Computed values

When a (110) film of Zr4NS (about 8 Å thick ({100} on the underlying tetragonal axes)) is calculated with HISS+SOC, the work function is 3.1 eV. When the (11-20) face of calcium manganese antimonide CaMn<sub>2</sub>Sb<sub>2</sub> in P-3m1, #164 (film thickness 8.3 Å) is calculated with DFT-LDA (remark: not the ground state), the work function is 3.9 eV. We ran TASK on In<sub>2</sub>Ga<sub>2</sub>PSb<sub>3</sub> (11-20) in R-3m, #166 (film thickness 9.9 Å) and found that its work function is 4.2 eV. We ran SCAN+rVV10 on the (001) face of titanium tungsten carbide Ti<sub>2</sub>W<sub>2</sub>C<sub>3</sub> in C2/m, #12 (film thickness 10.3 Å) and found that its work function is 4.2 eV. When L12 Ni<sub>3</sub>Ge (311) (film thickness 4.3 Å) is calculated with HSE06 hybrid DFT, the work function is 4.7 eV. When a (100) film of ZrTiAg (about 9 Å thick, with Li for the outermost Ag) is calculated with HSE06 hybrid DFT (remark: doubtful), the work function is 3.2 eV. When a (101) slab of Mg<sub>2</sub>Y<sub>3</sub>Sc intermetallic (~14 Å thick ({301} of the parent tetragonal lattice), outermost Mg replaced by Ca) is calculated with r2SCAN meta-GGA, the work function is 3.1 eV. We ran HSE06 hybrid DFT on the (10-10) face of CaAg<sub>2</sub>In intermetallic in P6<sub>3</sub>/mmc, #194 (film thickness 4.1 Å) (remark: doubtful) and found that its work function is 3.2 eV. We ran r2SCAN+rVV10 on the (10-11) face of V<sub>6</sub>Fe<sub>7</sub> intermetallic in R-3m, #166 (film thickness 7.8 Å) (remark: doubtful) and found that its work function is 4.1 eV. When the (010) surface of Sc5Bi in Cmmm (7.0 Å film) is calculated with HSE06 hybrid DFT, the work function is 3.8 eV. We ran N12 on a (001) slab of HfIn<sub>2</sub> intermetallic (~13 Å thick, outermost In replaced by Al) and found that its work function is 3.8 eV. When the (110) surface of Y2CoZn in Fm-3m (12.0 Å film) is calculated with r2SCAN+rVV10, the work function is 3.4 eV. We ran HISS+SOC on Sn<sub>3</sub>AsTe<sub>2</sub> (001) in C2/m, #12 (film thickness 19.7 Å) and found that its work function is 4.8 eV. When the (001) face of BaNiSn intermetallic in P2<sub>1</sub>3, #198 (film thickness 10.3 Å) is calculated with optB86b-vdW, the work function is 3.2 eV. When the (10-10) face of Ca<sub>3</sub>Mg<sub>3</sub>In<sub>2</sub>Ga intermetallic in P-62m, #189 (film thickness 13.7 Å) is calculated with HSE12 (remark: doubtful), the work function is 3.2 eV. When the (100) face of Fe<sub>5</sub>Ga intermetallic in Cmmm, #65 (film thickness 5.9 Å) is calculated with r2SCAN meta-GGA, the work function is 4.7 eV. When the (101) face of Sr<sub>4</sub>Ca<sub>3</sub> intermetallic in I4/mmm, #139 (film thickness 9.1 Å) is calculated with r2SCAN meta-GGA, the work function is 2.6 eV. We ran r2SCAN meta-GGA on a (10-10) slab of GdPt<sub>2</sub>In intermetallic (~8 Å thick, outermost Gd replaced by La) and found that its work function is 3.5 eV. We ran DFT (PBEsol) on a (11-20) slab of yttrium carbide Y<sub>3</sub>C (~7 Å thick, outermost Y replaced by Sc) and found that its work function is 3.0 eV. When a sheet of Pd5SnTe2 is calculated with rev-vdW-DF2, the work function is 4.3 eV. We ran DFT-LDA on the (010) surface of Ti2V3Si4 in P21/c (12.8 Å film) and found that its work function is 4.0 eV. When the (010) face of tantalum iron germanide TaFeGe in Pnma, #62 (film thickness 3.8 Å) is calculated with TM (remark: doubtful), the work function is 4.4 eV. We ran v2-sregTM on a (010) slab of La<sub>3</sub>In<sub>2</sub> intermetallic (~7 Å thick, outermost In replaced by Ga) and found that its work function is 3.9 eV. We ran r2SCAN+SOC on the (100) surface of TaNbNi in Fddd (3.8 Å film) and found that its work function is 4.4 eV.